the gas-phase dissociative ionization e⁻ + SiCl3(OCH2CF3) → SiCl3 + OCH2CF3⁺ (rearranged) + 2 e⁻
functional: PBE0-D3(BJ)//ωB97X-D3(BJ)
remark: not checked against measurements
minimum energy thermochemically required for the reaction at 0 K: 12.66 eV

gas-phase dissociative electron attachment e⁻ + Rh(Me-amd)(C2H4)2 → Rh(C2H4)2⁻ + Me-amd, Me-amd: N,N'-dimethylacetamidinato
functional: PBE0-D3(BJ)//ωB97X-D3(BJ)
remark: not checked against measurements
minimum energy thermochemically required for the reaction at 0 K: 2.14 eV